Mn3CoF8 (P-4) / r²SCAN / net magnetization: 0.00 Bohr magnetons per atom
barium iron tantalate (P4/mmm) / revTPSS (remark: not the ground state) / net magnetization: 0.43 Bohr magnetons per atom
CoCu (P63/mmc), +1% biaxial strain in the (0001) plane / AM05 / net magnetization: 0.76 Bohr magnetons per atom
iron(II,III) oxide (F-43m) / AM05 / net magnetization: 1.20 Bohr magnetons per atom; vs lab value: Fe3O4 (inverse spinel, Fd-3m): saturation moment per atom 0.586 μB (low temperature)
CdCl2-type CoCl2 (R-3m) / PBE+rVV10L / net magnetization: 1.00 Bohr magnetons per atom
Co2Ti4Ge5 (Ibam) / GGA-PBE / net magnetization: 0.00 Bohr magnetons per atom
CsK2Mn2F9 (P-62c) / PBE+U / net magnetization: 0.57 Bohr magnetons per atom
CrCoSi6P6 (P2_1) / GGA-PBE / net magnetization: 0.21 Bohr magnetons per atom